With r2SCAN, we obtain for VAgZn6 [P4/mmm] a mean atomic volume of 14 A^3/atom.